| Crystal | Symmetry | Case | Theory | Electronic density of states near the Fermi level (within about 0.4 eV) [states/eV per atom] |
|---|---|---|---|---|
| Ba3Pd2Zn4 | C2/m | Mg substituting for Zn (next to 1 Pd and 2 Zn), 1 in 12 | r2SCAN | 0.619 |